Computed values

AlSc4N5 (space group I4/m)
functional: DFT-r2SCAN
remark: doubtful
electron effective mass: 0.30 electron masses